At the DFT (PBEsol) level, the (010) face of CuNi3Sn2Sb (#8) (slab thickness = 4.0 Å) shows a surface energy of 1.27 J/m^2.